DFT results

V$_{5}$S$_{9}$ (space group C2) | r²SCAN | mean surface energy of the equilibrium shape 0.25 J/m² | share of the equilibrium shape on its main form of face 64 % | flatness of the equilibrium shape 1.5 | elongation of the equilibrium shape 1 | sphericity of the equilibrium shape 0.79 | formation energy of a 5 nm particle -1.048 eV per atom
Cs$_{2}$Mg$_{4}$SiF$_{14}$ (space group C2/m) | r²SCAN | mean surface energy of the equilibrium shape 0.25 J/m² | share of the equilibrium shape on its main form of face 58 % | flatness of the equilibrium shape 2.02 | elongation of the equilibrium shape 2.03 | sphericity of the equilibrium shape 0.71 | formation energy of a 5 nm particle -3.593 eV per atom
GaVO$_{4}$ (space group C2/m) | r²SCAN | mean surface energy of the equilibrium shape 0.40 J/m² | share of the equilibrium shape on its main form of face 66 % | flatness of the equilibrium shape 3.65 | elongation of the equilibrium shape 1.02 | sphericity of the equilibrium shape 0.67 | formation energy of a 5 nm particle -2.239 eV per atom
CsCr$_{6}$Te$_{8}$ (space group P$\bar{3}$) | r²SCAN | mean surface energy of the equilibrium shape 0.34 J/m² | share of the equilibrium shape on its main form of face 31 % | flatness of the equilibrium shape 1 | elongation of the equilibrium shape 1.09 | sphericity of the equilibrium shape 0.94 | formation energy of a 5 nm particle -0.453 eV per atom
CsLiSn$_{2}$ (space group R$\bar{3}$m) | r2SCAN+rVV10 | mean surface energy of the equilibrium shape 0.41 J/m² | flatness of the equilibrium shape 1.08 | elongation of the equilibrium shape 1 | sphericity of the equilibrium shape 0.96 | formation energy of a 5 nm particle -0.241 eV per atom
NaC (space group Immm) | r2SCAN+rVV10 | mean surface energy of the equilibrium shape 0.36 J/m² | share of the equilibrium shape on its main form of face 66 % | flatness of the equilibrium shape 4.67 | elongation of the equilibrium shape 1.01 | sphericity of the equilibrium shape 0.64 | formation energy of a 5 nm particle 0.124 eV per atom
K$_{2}$ScTe$_{2}$ (space group P$\bar{3}$m1) | r2SCAN+rVV10 | mean surface energy of the equilibrium shape 0.28 J/m² | flatness of the equilibrium shape 1.39 | elongation of the equilibrium shape 1 | formation energy of a 5 nm particle -1.075 eV per atom
Sb$_{4}$As$_{2}$Te$_{3}$ (space group P$\bar{3}$m1) | r2SCAN+D4 | mean surface energy of the equilibrium shape 0.26 J/m² | share of the equilibrium shape on its main form of face 52 % | flatness of the equilibrium shape 1.8 | elongation of the equilibrium shape 1 | sphericity of the equilibrium shape 0.80 | formation energy of a 5 nm particle 0.035 eV per atom